Calculated properties

According to optB88-vdW//rev-vdW-DF2, Rh(CH3C(O)CHC(CH2)O)(acac)2 adsorbed on Rh(111) precovered with 15.9 Si per nm² (1.57 nm² cell, acac: acetylacetonate) (remark: the same calculation in rev-vdW-DF2 missed its lab check on clean surfaces; it binds differently on the clean surface) has an adsorption energy relative to that on the clean surface (positive = destabilized) of 0.85 eV.
At the HSE06//r²SCAN+rVV10 level, AlN(10-10), with one F on each top Al and one H on each top N, after replacing 2.2 N per nm² by 3 F each (0.93 nm² surface cell) (remark: a rebuilt layer, which a real surface needn't reach) shows a highest occupied energy level in the top half of the slab with respect to vacuum of -7.98 eV and a lowest unoccupied state in the upper half of the slab, referenced to the vacuum level of -3.14 eV.
According to ωB97M-V//ωB97X-D3(BJ), the gas-phase dissociative ionization e⁻ + CuEt → Cu + C2H5⁺ + 2 e⁻ (remark: not checked against measurements) has a thermochemical threshold Eth(0 K) of 10.19 eV.
According to rev-vdW-DF2, an ordered monolayer of the phosphonic acid C10H6F17O3P (R-PO(OH)2 → RPO3H* + H*, R = 1H,1H,2H,2H-perfluorodecyl, H* on a surface anion) on pristine m-ZrO2(-111) (3.38 × 10¹⁴ molecules/cm², 3 per cell) (remark: not checked against measurements; protons moved, so the layer isn't quite the equation's product) has a grafting energy per molecule from the vapour onto the ungrafted surface (favourable when negative) of -3.53 eV and an energy change per unit area on reaction of the gas with the uncoated surface (negative if energy is released) of -11.9 eV/nm².